added carbon atom in amorphous TaC, averaged over cells; DFT-r2SCAN (remark: not checked against measurements; the glass itself settled at a site, which makes this unsure; a cell of the glass isn't fully settled; the settled glass's own saddles weren't calculated, which makes the barrier unsure; a most stable site has a host atom moved to another place, and a lower one may have been missed; the chain of hops may not join up in DFT; exchange with the host's own atoms wasn't searched, and may be easier; a learned potential made the glass); ZPE correction to the diffusion activation energy 0.00 eV
an extra B atom in amorphous Ti35Al15N50, mean over cells; DFT-r2SCAN (remark: not checked against measurements; the glass itself settled at a site, which makes this unsure; the glass itself settled at a saddle, which makes this unsure; a most stable site has a host atom moved to another place, and a lower one may have been missed; a site's energy may be too low, if the glass itself settled; a cell of the glass isn't fully settled; the settled glass's own saddles weren't calculated, which makes the barrier unsure; a learned potential made the glass); ZPE correction to the diffusion activation energy -0.03 eV